* orthorhombic CaY2Pd3Al3 (Amm2): r²SCAN elastic constant (C11) 116 GPa, elastic constant (C12) 85.8 GPa, elastic constant (C13) 85.5 GPa, elastic constant (C22) 115 GPa, elastic constant (C23) 60.1 GPa, elastic constant (C33) 118 GPa
* orthorhombic CrAlB (Cmcm): r²SCAN shear modulus 160 GPa, Young's modulus 380 GPa, Poisson ratio 0.19, density 4.91 g/cm³, hydrostatic bulk modulus 204 GPa, universal anisotropy index 0.44